Computed values

ordered Sr0.5Ca0.5O2 in C2, no. 5 by DFT-HSE06 -> computed bandgap 5.11 eV
Rh3YO6 in C2/m, no. 12 by DFT-HSE06 -> computed bandgap 3.34 eV
Sn23Sr7Sb2O32 in P1, no. 1 by DFT-HSE06 -> computed bandgap 1.20 eV
Ta2Ti6C7 in Fm-3m, no. 225 by DFT-r2SCAN -> computed bandgap 0.00 eV